formula & symmetry & functional & remark & magnetic moment [μB/atom] \\
\hline
Co1 Fe4 Ga1 & P4/mmm & PBEsol+SOC & - & 1.83 \\
Rb2V2Br3Cl3 & Pm & mTASK & not the ground state & 0.60 \\